Computed values

We ran PBEsol ΔSCF on r2SCAN+rVV10 geometries on a surface O atom (bonded to 3 Mo, and to Mo of the adsorbate; 0.1 Å above the adsorbate-free surface's top heavy atom) beside intact adsorbed MoO2Cl2 on Mo(110), with half a layer of O in threefold hollows (2×1) (coverage 0.89 per nm²) (remark: its lab check passed, but had no case like this; partly dissociated, with a bond stretched by over 18%) and found that its Fermi-referenced O 1s XPS binding energy calibrated to a single measured peak is 531.10 eV.
We ran PBEsol ΔSCF on r2SCAN+rVV10 geometries on an O atom (in a molecule with no bond to the surface; bonded to C; accepting 2 H bonds from O) of intact adsorbed butanal on a-SiO2 (4.1 OH/nm²) (coverage 0.69 per nm²) (remark: its lab check passed, but had no case like this; one small patch, and a learned potential made the glass; the surface is metastable, as it has a lower form; at best metastable, as a reacted form is lower) and found that its O 1s binding energy (referenced to the vacuum level of the adsorbate-free surface, calibrated to one measured line) is 538.69 eV and its ΔBE(O 1s) vs. the substrate peak is 0.53 eV.
We ran HSE06 ΔSCF on r2SCAN+rVV10 geometries on an O atom (in CO2; bonded to C, and to Hf of the surface; one of 2 alike) of reacted CO2 (turned into CHO3 (with OH from the slab, on Hf)) on hydroxyl-covered monoclinic HfO2(-111) with OH densities of 2.3 nm⁻² (terminal) and 2.3 nm⁻² (bridging) (coverage 0.76 per nm²) (remark: its lab check passed, but had no case like this; other products may be lower) and found that its O 1s binding energy (referenced to the vacuum level of the adsorbate-free surface, calibrated to one measured line) is 537.35 eV and its ΔBE(O 1s) vs. the substrate peak is 2.15 eV.
When a surface O atom (bonded to Al, and to Si of the adsorbate; 0.5 Å above the adsorbate-free surface's top heavy atom) beside intact adsorbed Si2Cl6 on hydroxylated α-Al2O3(0001), with 15.3 bridging OH per nm² (coverage 0.73 per nm²) is calculated with r2SCAN ΔSCF on r2SCAN+rVV10 geometries (remark: its lab check passed, but had no case like this; partly dissociated, with a bond stretched by over 18%; a bond of the surface opens), the O 1s binding energy (referenced to the vacuum level of the adsorbate-free surface, calibrated to one measured line) is 534.71 eV, the ΔBE(O 1s) vs. the substrate peak is 0.47 eV, the O 1s CLS in the initial-state approximation, relative to the substrate peak is 0.59 eV and the ΔBE_final(O 1s) vs. substrate peak is -0.12 eV.